First-principles data

## ordered Ta0.8125Nb0.1875 (Amm2, orthorhombic), V_Nb⁰ (next to 2 Nb and 6 Ta), 32-atom host supercell
r2SCAN results
average nearest-neighbor outward relaxation at the defect site: -0.154 angstrom
maximum atomic displacement in the host lattice: 0.166 angstrom

## AgCu5 (Cmmm), (010) surface, 16.4 Å film
HISS results
WF: 4.26 eV